DFT results

[DFT (r2SCAN)] AcSi in Cmcm, (010) slab (remark: on (010), next to Ac and Si): dissociative adsorption barrier of gas-phase H2 (r2SCAN) = 0.15 eV, r2SCAN H2* dissociation barrier = 0.26 eV, H2 dissociation TS energy (r2SCAN) = 0.15 eV
[DFT (r2SCAN)] WMoOsB in Cmc21: average volume per atom = 12.7 Å³/atom